Computed values

[DFT (r2SCAN)] cobalt nickel silicide CoNi₇Si₈ [P-1], (20-1) slab, NM calculation: surface energy = 2.09 J/m2